Simulation summary

Calculations on a defect pair of an interstitial H atom and an O self-interstitial (H_i–O_i) in m-ZrO2 (lowest-energy configuration for each charge state) with r2SCAN (remark: the pair may not be bound; not checked against measurements) yield a transition level above valence band (-1/-3) of 3.80 eV, a pressure coefficient of the transition level's height above the valence band (-1/-3) of 18 meV/GPa and a pressure coefficient of the transition level's depth below the conduction band (-1/-3) of -17 meV/GPa. Calculations on substitutional S on the F site (SF) in cubic CaF2 with G₀W₀@r²SCAN + r²SCAN relaxation energies (remark: an unsure finite-size correction; the carriers may be the host's own; a charge may not be stable; the host's gap may be too narrow; not converged with the cell's size; not checked against measurements) yield a transition level above valence band (+5/+3) of 1.99 eV. With r²SCAN with HSE06 band edges, we obtain for an interstitial Ti atom (Ti_i) in Ge (remark: an unsure finite-size correction; a lower state may be missing; spin-orbit coupling matters here, and is left out; less sure for a partly filled d or f shell; a charge may not be stable; this method missed its lab check) a transition level above valence band (+2/+1) of 0.10 eV and a transition level below conduction band (+2/+1) of 0.66 eV. With r²SCAN with HSE06 band edges + a hydrogenic model with r²SCAN's band mass, we obtain for an interstitial Na atom (Na_i) in 4H-SiC (remark: a lower state may be missing; the host's gap may be too narrow) a transition level above valence band (+1/0) of 3.09 eV and a transition level below conduction band (+1/0) of 0.05 eV. With G₀W₀@r²SCAN + r²SCAN relaxation energies, we obtain for substitutional Ni on the Ga site (NiGa) in alpha-Ga2O3 in #167 (remark: less sure for a partly filled d or f shell; the host's gap may be too narrow; not converged with the cell's size; not checked against measurements) a transition level above valence band (+1/0) of 2.15 eV. Calculations on Li on Si's site in Si2ON2 in Cmc21 with r²SCAN with HSE06 band edges (remark: a charge may not be stable; the host's gap may be too narrow; the carriers probably lie mostly on the host's atoms) yield a transition level above valence band (0/-1) of 1.71 eV and a transition level below conduction band (0/-1) of 4.90 eV. Calculations on O adatom on a freestanding h-BN monolayer with dielectric-dependent range-separated hybrid r²SCAN (remark: a charge is only barely stable; such values missed their lab check) yield a transition level above valence band (-1/-2) of 7.70 eV and a transition level relative to the vacuum level (-1/-2) of -0.15 eV. Calculations on Bi substitutional at the O site of freestanding single-layer BiOCl with rev-vdW-DF2 (remark: the same atoms are lower as another defect; such values missed their lab check) yield a transition level above valence band (+1/-1) of 1.90 eV, a transition level below conduction band (+1/-1) of 0.85 eV and a transition level relative to the vacuum level (+1/-1) of -5.76 eV. Calculations on an interstitial Ta atom (Ta_i) in 1T-HfS2 in #164 with G₀W₀@r²SCAN + r²SCAN+rVV10 relaxation energies (remark: a lower state may be missing; not converged with the cell's size; spin-orbit coupling matters here, and is left out; less sure for a partly filled d or f shell; a charge may not be stable; a doubtful quasiparticle; not checked against measurements) yield a transition level above valence band (+4/+3) of 0.72 eV. With r2SCAN, we obtain for S on O's site in bixbyite In2O3 in Ia-3 (net spin 0 μB at charge +6 and 1 μB at charge +5) (remark: it has rearranged away from the named sites; the same atoms are lower as another defect; one charge is never the lowest (negative U); an unsure charge correction; this method missed its lab check) a transition level above valence band (+6/+5) of 0.45 eV and a transition level below conduction band (+6/+5) of 1.22 eV. Calculations on Bi on In's site in free-standing monolayer InSe with r²SCAN+rVV10 (remark: such values missed their lab check) yield a transition level above valence band (+2/+1) of -0.21 eV, a transition level below conduction band (+2/+1) of 2.28 eV, a transition level relative to the vacuum level (+2/+1) of -6.48 eV, a transition level above valence band (+1/0) of 0.38 eV, a transition level below conduction band (+1/0) of 1.69 eV and a transition level relative to the vacuum level (+1/0) of -5.88 eV. With dielectric-dependent range-separated hybrid r²SCAN, we obtain for Sb_Mo in free-standing monolayer 2H-MoS2 (remark: such values missed their lab check) a transition level above valence band (+1/0) of 0.54 eV, a transition level below conduction band (+1/0) of 2.22 eV, a transition level relative to the vacuum level (+1/0) of -6.12 eV, a transition level above valence band (0/-1) of 1.38 eV, a transition level below conduction band (0/-1) of 1.38 eV and a transition level relative to the vacuum level (0/-1) of -5.28 eV. Calculations on substitutional Bi on the Sn site (BiSn) in ordered inverse spinel Zn2SnO4 in #91 with DD-RSH-CAM (remark: spin-orbit coupling matters here, and is left out; the host's gap may be too wide; this method missed its lab check) yield a transition level above valence band (+1/-1) of 3.71 eV and a transition level below conduction band (+1/-1) of 1.07 eV. With r²SCAN with HSE06 band edges, we obtain for substitutional Rh on the Mg site (RhMg) in MgO (remark: less sure for a partly filled d or f shell; the host's gap may be too narrow) a transition level above valence band (+2/+1) of 0.92 eV, a transition level below conduction band (+2/+1) of 5.62 eV, a transition level above valence band (+1/0) of 3.86 eV, a transition level below conduction band (+1/0) of 2.68 eV, a transition level above valence band (0/-1) of 4.56 eV and a transition level below conduction band (0/-1) of 1.98 eV. Calculations on an adatom of W on free-standing monolayer WSi2N4 with dielectric-dependent range-separated hybrid r²SCAN (remark: such values missed their lab check) yield a transition level above valence band (+1/0) of 1.28 eV, a transition level below conduction band (+1/0) of 1.98 eV, a transition level relative to the vacuum level (+1/0) of -4.51 eV, a transition level above valence band (0/-1) of 2.45 eV, a transition level below conduction band (0/-1) of 0.81 eV and a transition level relative to the vacuum level (0/-1) of -3.34 eV. Calculations on substitutional Ag on the W site (AgW) in 2H-WS2 in #194 with HSE06 (remark: a less sure level; less sure for a partly filled d or f shell) yield a transition level above valence band (0/-1) of 0.45 eV and a transition level below conduction band (0/-1) of 1.14 eV.